PBEsol predicts that MnAgS₂ (space group P6₃/mmc, hexagonal) (in the AgNiS₂ lattice) has a spin polarisation near the Fermi level of -73.23 % and a largest spin moment on one atom of 2.008 μB. HSEsol predicts that HgNiPt₄ (space group P4/mmm, tetragonal) (remark: doubtful) has a spin polarisation near the Fermi level of -20.05 %.